Simulation summary

When zirconium disulfide in #225 is calculated with LDA+SOC, the DOS near EF (about ±0.4 eV) is 0.415 states/eV per atom.